Simulation summary

r2SCAN+U run on trigonal Br₆KPuZn (P-31c) finished: average Bader volume per K atom = 23.1 Å3, average Bader volume per Zn atom = 11.7 Å3, average Bader volume per Pu atom = 21.7 Å3, average Bader volume per Br atom = 41.4 Å3